{"compound": "Na7O2(PO4)", "space_group": "Ibam", "method": "r2SCAN", "average Bader volume per Na atom [Å³]": 9.3, "average Bader volume per P atom [Å³]": 2.9, "average Bader volume per O atom [Å³]": 20.7}